DFT results

HSE06 ΔSCF on r2SCAN+rVV10 geometries predicts that a Si atom (bonded to 4 H) of intact adsorbed SiH4 on fluorinated m-HfO2(001) with 7.6 bridging F/nm² (coverage 0.95 per nm²) (remark: its lab check passed, but had no case like this; one of several forms of this termination; the surface is metastable, as it has a lower form) has a Si 2p3/2 core ionization energy (relative to the vacuum level of the surface with no adsorbate, calibrated using one experimental peak) of 106.88 eV.

r2SCAN ΔSCF on r2SCAN+rVV10 geometries gives a surface Si atom (bonded to Si and 2 Ge, and to O of the adsorbate; 1.5 Å below the adsorbate-free surface's top heavy atom) beside reacted AlMe2(OiPr) (turned into C5H14AlO2 (with OH from the slab, on Si)) on Si0.5Ge0.5(100) with every Si–Ge dimer saturated by OH (on Si) and H (on Ge), adjacent dimers in a row oppositely oriented (coverage 0.82 per nm²) (remark: its lab check passed, but had no case like this; one random arrangement of the alloy; other products may be lower) a Si 2p3/2 core ionization energy (relative to the vacuum level of the surface with no adsorbate, calibrated using one experimental peak) of 104.81 eV, a ΔBE(Si 2p3/2) vs. the substrate peak of 1.17 eV, an initial-state component of the Si 2p3/2 binding energy shift with respect to the substrate line of 0.93 eV and a final-state contribution to the Si 2p3/2 core-level shift relative to the substrate peak of 0.24 eV.

HSE06 ΔSCF on r2SCAN+rVV10 geometries gives a Si atom (bonded to 2 H and 2 Cl) of intact adsorbed SiH2Cl2 on bare β-Si3N4(10-10) (coverage 0.76 per nm²) (remark: its lab check passed, but had no case like this; at best metastable, as a reacted form is lower) a Si 2p3/2 core ionization energy (relative to the vacuum level of the surface with no adsorbate, calibrated using one experimental peak) of 108.60 eV and a ΔBE(Si 2p3/2) vs. the substrate peak of 1.16 eV.

HSE06 ΔSCF on r2SCAN+rVV10 geometries gives a surface Si atom (bonded to 3 Si, and to C of the adsorbate; 1.8 Å below the adsorbate-free surface's top heavy atom) beside reacted AlHMe2 (split into CH4AlCl (with Cl from the slab, on Cl) and CH3 (on Si)) on (2×1)-reconstructed Si(100) surface with each dimer atom capped by one Cl (coverage 0.85 per nm²) (remark: its lab check passed, but had no case like this; other products may be lower) a Si 2p3/2 core ionization energy (relative to the vacuum level of the surface with no adsorbate, calibrated using one experimental peak) of 105.36 eV and a ΔBE(Si 2p3/2) vs. the substrate peak of 0.29 eV.

RPBE ΔSCF on r2SCAN+rVV10 geometries gives a surface Si atom (bonded to 4 Ti and 2 Si, and to Si of the adsorbate; level with the adsorbate-free surface's top heavy atom; one of 2 alike) beside intact adsorbed SiCl2 on bare (001) surface of C54-TiSi2 (coverage 0.64 per nm²) (remark: its lab check passed, but had no case like this; the thin slab distorts; the surface is metastable, as it has a lower form; at best metastable, as a reacted form is lower) a Si 2p3/2 core-level binding energy relative to EF (calibrated against one experimental peak) of 99.24 eV and a ΔBE(Si 2p3/2) vs. the substrate peak of 0.16 eV.